Task: estimate the r2SCAN result for monoclinic MnCo3B4 [No. 6].
Answer: volume 7.8 Å³/atom

Q: What does PBEsol give for VCr2AlB4 [Pmmm]?
A: The volume is 8.6 Å³/atom.